Simulation summary

With r2SCAN+rVV10, we obtain for gadolinium-doped HfO2 in the polar Pca2_1 phase, Gd on 12.5% of cation sites with compensating V_O on 3.12% of O sites ((111)-oriented film at -2% biaxial strain, single Hf28Gd4O62 special quasirandom structure) a mean Bader charge of Gd of 2.20 e, a mean Bader charge of Hf of 2.72 e and a mean Bader charge of O of -1.37 e.

Calculations on monoclinic (P21/c) HfO2 with Gd on 3.12% of the cation sites and Nb on 3.12% of the cation sites (stress-free, one quasi-random Hf30GdNbO64 cell) with r2SCAN+rVV10 yield a mean Bader charge of Gd of 2.19 e, a mean Bader charge of Hf of 2.72 e, a mean Bader charge of Nb of 2.88 e and a mean Bader charge of O of -1.36 e.

With r2SCAN+rVV10, we obtain for monoclinic (P21/c) ZrO2 with Gd on 12.5% of the cation sites and Ta on 12.5% of the cation sites (stress-free, one quasi-random Zr24Gd4Ta4O64 cell) a mean Bader charge of Gd of 2.19 e, a mean Bader charge of Zr of 2.68 e, a mean Bader charge of Ta of 3.03 e and a mean Bader charge of O of -1.33 e.

Calculations on polar orthorhombic (Pca21) ZrO2 with Gd on 6.25% of the cation sites and Ta on 6.25% of the cation sites (stress-free, one quasi-random Zr28Gd2Ta2O64 cell) with r2SCAN+rVV10 yield a mean Bader charge of Gd of 2.21 e, a mean Bader charge of Zr of 2.69 e, a mean Bader charge of Ta of 3.03 e and a mean Bader charge of O of -1.34 e.

Calculations on monoclinic (P21/c) Hf0.5Zr0.5O2 with Gd on 6.25% of the cation sites and compensating vacancies on 1.56% of the O sites (clamped to the polar phase's (001) plane at -2% biaxial strain, in its own lowest orientation, one quasi-random Hf15Zr15Gd2O63 cell) with r2SCAN+rVV10 yield a mean Bader charge of Gd of 2.19 e, a mean Bader charge of Hf of 2.71 e, a mean Bader charge of Zr of 2.67 e and a mean Bader charge of O of -1.35 e.

With r2SCAN+rVV10, we obtain for P21/c monoclinic ZrO2 with 12.5% Gd and 6.25% Ti cation-site substitution and 3.12% compensating O-site vacancies (zero stress, one Zr26Gd4Ti2O62 special quasirandom structure (SQS)) a mean Bader charge of Gd of 2.20 e, a mean Bader charge of Zr of 2.67 e, a mean Bader charge of Ti of 2.32 e and a mean Bader charge of O of -1.34 e.

With r2SCAN+rVV10, we obtain for P21/c monoclinic ZrO2 with 3.12% Gd and 3.12% Ga cation-site substitution and 1.56% compensating O-site vacancies (zero stress, one Zr30GdGaO63 special quasirandom structure (SQS)) a mean Bader charge of Gd of 2.19 e, a mean Bader charge of Zr of 2.68 e, a mean Bader charge of Ga of 1.99 e and a mean Bader charge of O of -1.34 e.

With r2SCAN+rVV10, we obtain for polar orthorhombic (Pca21) HfO2 with Gd on 3.12% of the cation sites and F on 1.56% of the anion sites (stress-free, one quasi-random Hf31GdO63F cell) a mean Bader charge of Gd of 2.22 e, a mean Bader charge of Hf of 2.73 e, a mean Bader charge of O of -1.37 e and a mean Bader charge of F of -0.82 e.

With r2SCAN+rVV10, we obtain for vacancy-compensated Pbcn-HfO2 containing 6.25 at.% Gd and 3.12 at.% Ce on a cation basis with 1.56% of its O sites empty (zero stress, one Hf29Gd2CeO63 special quasirandom structure (SQS)) a mean Bader charge of Gd of 2.23 e, a mean Bader charge of Hf of 2.73 e, a mean Bader charge of Ce of 2.44 e and a mean Bader charge of O of -1.36 e.

With r2SCAN+rVV10, we obtain for tetragonal (P42/nmc) ZrO2 with Gd on 6.25% of the cation sites and Nb on 6.25% of the cation sites (stress-free, one quasi-random Zr28Gd2Nb2O64 cell) a mean Bader charge of Gd of 2.22 e, a mean Bader charge of Zr of 2.70 e, a mean Bader charge of Nb of 2.84 e and a mean Bader charge of O of -1.34 e.

Calculations on polar orthorhombic (space group No. 29) ZrO2 co-substituted with Gd (6.25% of cation sites) and Si (3.12% of cation sites) plus compensating O-site vacancies (1.56% of O sites) (zero stress, one Zr29Gd2SiO63 special quasirandom structure (SQS)) with r2SCAN+rVV10 yield a mean Bader charge of Gd of 2.21 e, a mean Bader charge of Zr of 2.69 e, a mean Bader charge of Si of 3.30 e and a mean Bader charge of O of -1.36 e.

With r2SCAN+rVV10, we obtain for polar orthorhombic (Pca21) Hf0.5Zr0.5O2 with Gd on 12.5% of the cation sites and compensating vacancies on 3.12% of the O sites ((111) film at +2% biaxial strain, one quasi-random Hf14Zr14Gd4O62 cell) (remark: the polar phase is strongly distorted) a mean Bader charge of Gd of 2.21 e, a mean Bader charge of Hf of 2.72 e, a mean Bader charge of Zr of 2.68 e and a mean Bader charge of O of -1.36 e.

Calculations on antipolar Pbca HfO2 co-doped with 6.25% Gd and 3.12% Ti on the cation sublattice and charge-compensated by 1.56% vacancies on the O sublattice (zero stress, one Hf29Gd2TiO63 special quasirandom structure (SQS)) with r2SCAN+rVV10 yield a mean Bader charge of Gd of 2.21 e, a mean Bader charge of Hf of 2.73 e, a mean Bader charge of Ti of 2.35 e and a mean Bader charge of O of -1.36 e.

Calculations on Gd-doped tetragonal (P42/nmc) ZrO2 with Gd on 6.25% of cation sites and compensating vacancies on 1.56% of O sites (+1% biaxial strain relative to the polar phase's (001) plane, lowest-energy orientation for this phase, one Zr30Gd2O63 SQS cell) with r2SCAN+rVV10 yield a mean Bader charge of Gd of 2.23 e, a mean Bader charge of Zr of 2.69 e and a mean Bader charge of O of -1.35 e.

With r2SCAN+rVV10, we obtain for Gd-substituted m-phase Hf0.25Zr0.75O2 (P21/c) with a Gd cation fraction of 12.5% and a compensating O-vacancy fraction of 3.12% (zero stress, one Zr21Hf7Gd4O62 special quasirandom structure (SQS)) a mean Bader charge of Gd of 2.20 e, a mean Bader charge of Zr of 2.67 e, a mean Bader charge of Hf of 2.72 e and a mean Bader charge of O of -1.35 e.

Calculations on the P21/c monoclinic phase of Hf0.5Zr0.5O2 with Gd dopants on 3.12% of cation sites and Ta co-dopants on 3.12% (zero stress, one Hf15Zr15GdTaO64 special quasirandom structure (SQS)) with r2SCAN+rVV10 yield a mean Bader charge of Gd of 2.19 e, a mean Bader charge of Hf of 2.72 e, a mean Bader charge of Zr of 2.68 e, a mean Bader charge of Ta of 3.04 e and a mean Bader charge of O of -1.35 e.

Calculations on the P21/c monoclinic phase of Hf0.5Zr0.5O2 with Gd dopants on 12.5% of cation sites and Ta co-dopants on 12.5% (zero stress, one Hf12Zr12Gd4Ta4O64 special quasirandom structure (SQS)) with r2SCAN+rVV10 yield a mean Bader charge of Gd of 2.19 e, a mean Bader charge of Hf of 2.72 e, a mean Bader charge of Zr of 2.68 e, a mean Bader charge of Ta of 3.03 e and a mean Bader charge of O of -1.34 e.

With r2SCAN+rVV10, we obtain for polar orthorhombic (space group No. 29) ZrO2 co-substituted with Gd (12.5% of cation sites) and Si (6.25% of cation sites) plus compensating O-site vacancies (3.12% of O sites) (zero stress, one Zr26Gd4Si2O62 special quasirandom structure (SQS)) (remark: the polar phase is strongly distorted) a mean Bader charge of Gd of 2.22 e, a mean Bader charge of Zr of 2.68 e, a mean Bader charge of Si of 3.29 e and a mean Bader charge of O of -1.37 e.

Calculations on monoclinic (P21/c) ZrO2 with Gd on 12.5% of the cation sites and Nb on 12.5% of the cation sites (stress-free, one quasi-random Zr24Gd4Nb4O64 cell) with r2SCAN+rVV10 yield a mean Bader charge of Gd of 2.19 e, a mean Bader charge of Zr of 2.68 e, a mean Bader charge of Nb of 2.87 e and a mean Bader charge of O of -1.32 e.

With r2SCAN+rVV10, we obtain for monoclinic (P21/c) ZrO2 with Gd on 6.25% of the cation sites and compensating vacancies on 1.56% of the O sites (stress-free, one quasi-random Zr30Gd2O63 cell) a mean Bader charge of Gd of 2.20 e, a mean Bader charge of Zr of 2.68 e and a mean Bader charge of O of -1.34 e.

With r2SCAN+rVV10, we obtain for the tetragonal P42/nmc phase of HfO2 with Gd (12.5% of cation sites) and Ti (6.25% of cation sites), charge-balanced by vacancies on 3.12% of the O sublattice (zero stress, one Hf26Gd4Ti2O62 special quasirandom structure (SQS)) (remark: the tetragonal cell is distorted, and is tetragonal only on average; nearer to cubic than to tetragonal) a mean Bader charge of Gd of 2.23 e, a mean Bader charge of Hf of 2.73 e, a mean Bader charge of Ti of 2.33 e and a mean Bader charge of O of -1.36 e.

With r2SCAN+rVV10, we obtain for antipolar Pbca HfO2 co-doped with 12.5% Gd and 6.25% Ge on the cation sublattice and charge-compensated by 3.12% vacancies on the O sublattice (zero stress, one Hf26Gd4Ge2O62 special quasirandom structure (SQS)) (remark: a more distorted form of the stress-free antipolar phase is lower) a mean Bader charge of Gd of 2.21 e, a mean Bader charge of Hf of 2.72 e, a mean Bader charge of Ge of 2.48 e and a mean Bader charge of O of -1.36 e.

With r2SCAN+rVV10, we obtain for polar orthorhombic (space group No. 29) HfO2 co-substituted with Gd (12.5% of cation sites) and Si (6.25% of cation sites) plus compensating O-site vacancies (3.12% of O sites) (zero stress, one Hf26Gd4Si2O62 special quasirandom structure (SQS)) (remark: the polar phase is strongly distorted) a mean Bader charge of Gd of 2.22 e, a mean Bader charge of Hf of 2.72 e, a mean Bader charge of Si of 3.30 e and a mean Bader charge of O of -1.39 e.

With r2SCAN+rVV10, we obtain for Hf0.5Zr0.5O2:Gd,F (Pbcn, Gd cation fraction 3.12%, F anion fraction 1.56%) (zero stress, one Zr16Hf15GdO63F special quasirandom structure (SQS)) a mean Bader charge of Gd of 2.25 e, a mean Bader charge of Hf of 2.74 e, a mean Bader charge of Zr of 2.70 e, a mean Bader charge of O of -1.36 e and a mean Bader charge of F of -0.82 e.